Simulation summary

Task: estimate the r2SCAN+rVV10 result for Sb2Sn2Sr (space group R-3m, no. 166).
Answer: density 5.88 g/cm^3, energy relative to competing phases -7 meV atom⁻¹, E_coh 3.40 eV atom⁻¹ and N(E_F) 0.03 per eV per atom

Task: estimate the r²SCAN result for Be2H6Mg (space group P-31m, no. 162).
Answer: density 1.31 g/cm^3, energy relative to competing phases 78 meV atom⁻¹ and E_coh 2.66 eV atom⁻¹